AsBrCdHg in Pmma was studied in HSE06, where its high-frequency dielectric constant ε∞ equals 5.95, its optical index n equals 2.44, its birefringence equals 0.167, its normal-incidence reflectivity from ε∞ equals 0.175 and its electronic polarizability equals 18.1 Å³ per formula unit. Within r2SCAN, α-AlBaF5 is found to have a high-frequency dielectric constant ε∞ of 2.21, a lattice contribution to the static dielectric constant of 6.10, an optical index n of 1.49, a birefringence of 0.015, a normal-incidence reflectivity from ε∞ of 0.038 and an electronic polarizability of 6.45 Å³ per formula unit. KVP2S7 in C2 was studied in r2SCAN and HSE06, where its high-frequency dielectric constant ε∞ equals 4.66, its lattice contribution to the static dielectric constant equals 6.93, its optical index n equals 2.16, its birefringence equals 0.451, its normal-incidence reflectivity from ε∞ equals 0.135 and its electronic polarizability equals 35.0 Å³ per formula unit. Within HSE06, S4Sb2Sr3Te2 in R-3m is found to have a high-frequency dielectric constant ε∞ of 9.06, an optical index n of 3.01, a birefringence of 0.742, a normal-incidence reflectivity from ε∞ of 0.251 and an electronic polarizability of 54.8 Å³ per formula unit.